Computed values

non-crystalline In–Ga–Zn oxide with [In]:[Ga]:[Zn] = 4:2:3, O atom (bonded to 2 In and 1 Zn at 1.93 to 2.07 Å), defect-free, quenched sample 5 | HSE06 on r²SCAN geometries (remark: such values missed their lab check; a learned potential made the glass; the sign means little, as η is near 1) | oxygen-17 quadrupolar coupling C_Q: 3.74 MHz
InGaZnO₄ with an amorphous structure, O atom (bonded to 3 In and 1 Ga at 1.95 to 2.34 Å), defect-free, quenched sample 4 | HSE06 on r²SCAN geometries (remark: such values missed their lab check; a learned potential made the glass) | oxygen-17 quadrupolar coupling C_Q: 1.81 MHz
t-ZrO₂:Gd (P42/nmc) with 6.25% Gd on the cation sublattice and 1.56% charge-compensating V_O on the O sublattice, clamped to the polar phase's (001) plane at 0% biaxial strain, in its own lowest orientation, one quasi-random Zr30Gd2O63 cell | LDA (remark: the same calculation in r2SCAN+rVV10 missed its lab check) | mean static relative permittivity at constant strain: 41.2 | ε⊥ at constant strain (4-fold axis in-plane): 50.6 | lowest eigenvalue of the clamped static dielectric tensor: 22.1 | intermediate principal component of the static permittivity tensor (clamped): 47.1 | highest principal static relative permittivity at constant strain: 54.2
AlN (wurtzite), Lu content 33.3% of cation sites, (0001) film at -2% biaxial strain, one quasi-random Al32Lu16N48 cell | GGA-PBEsol (remark: not checked against measurements) | cell parameter a: 3.251 angstrom | c-axis lattice parameter: 5.217 angstrom
gaseous HCO, name: formyl radical | ωB97M-V//ωB97X-D3(BJ) | C 2p component of the MO emptied upon vertical ionization: 41 % | O 2p component of the MO emptied upon vertical ionization: 32 % | C 2s component of the MO emptied upon vertical ionization: 13 % | H 1s component of the MO emptied upon vertical ionization: 10 % | RMS radius of the vertically ionized orbital: 1.3 angstrom
CpH adsorbed on Si-terminated PtSi(011) (axes b < a < c) | detailed balance with unit sticking on optB88-vdW//rev-vdW-DF2 (remark: the same calculation in rev-vdW-DF2 missed its lab check on binding energies) | log10 k_des(200 °C) in s⁻¹: -4.0 | log10 k_des(300 °C) in s⁻¹: -0.1 | log10 k_des(400 °C) in s⁻¹: 2.5
dimerized Si(100)-(2×1) surface saturated with one H atom per dimer atom, reaction TiBr4 → TiBr3* + Br* (opening one of the surface's Si-Si bonds), 1.18 nm² cell, gas at 10 Pa | transition-state theory on rev-vdW-DF2//r²SCAN+rVV10 (remark: this method missed its lab check on sticking probabilities; with estimated vibrations) | log10[k(250 °C)/s⁻¹] for the adsorbed precursor state reacting: -0.6
S segregant at the coincidence interface between Mo(110) and β-Si₃N₄(0001), one solute atom per 1.05 nm², matched at 15:2 surface cells, rotated by 19.5°, Si3N4 strained by 3.6% and 1.5% | r²SCAN (remark: not checked against measurements; an idealized interface, with no sites tried inside the Si3N4) | E_seg,min (from a bulk Mo substitutional site, negative if bound): -2.59 eV
the reaction CH2CH* → C2H2* + H* on Ni/Si-terminated NiSi(111) | r²SCAN+rVV10//rev-vdW-DF2 (remark: not checked against measurements) | surface reaction energy ΔE, each adsorbate in its own cell: 0.15 eV
wurtzite OZn, Ce incorporated on the Zn sublattice (Ce(Zn)) | r²SCAN | shortest Ce–O bond length, q = +2: 2.12 angstrom | Ce dopant offset from the lattice site at q = +2: 0.15 angstrom | shortest Ce–O bond length, q = +1: 2.19 angstrom | Ce dopant offset from the lattice site at q = +1: 0.09 angstrom
MoOF2 adsorbed on Mo(321) | rev-vdW-DF2 (remark: some starts fell apart, so it may be short-lived) | shortest Mo_ads–Mo_surf distance: 2.47 angstrom | shortest adsorbate-to-substrate F–Mo bond distance: 2.13 angstrom | shortest adsorbate-to-substrate O–Mo bond distance: 2.01 angstrom | length of the longest Mo-F bond within the adsorbed species: 2.11 angstrom | Mo-O bond length of the adsorbed species: 1.98 angstrom
(101) surface of α-cristobalite SiO₂ with 4.9 Q³ silanols/nm², band of the O-H stretch of OH bonded to Si (the higher in wavenumber of 2 such; one mode per cell) at the reacting site before the step O-SiH2I* + H2O → O-SiH2(OH)* + HI (earlier: SiH2I2 binds at O-H and loses I as HI), 1.6 nm² cell | rev-vdW-DF2 (remark: not checked against measurements) | infrared band strength per cell for out-of-plane polarisation: 33 km/mol